nitrogen trifluoride (space group I-43m, no. 217) by r2SCAN+rVV10 => volume per atom 14.1 A^3/atom
LiCaAsO4 (10-11) (space group P31c, no. 159), alternative termination by r2SCAN meta-GGA (remark: may be polar) => surface energy γ 0.87 J/m2
Zn2AlPSe2 (space group Cmc2_1, no. 36) by r2SCAN+rVV10 => volume per atom 21.7 A^3/atom
Na8Cu4Ti3SnO16 (space group P-1) by r2SCAN+U, with HSE06's ε∞ => static dielectric constant 19.8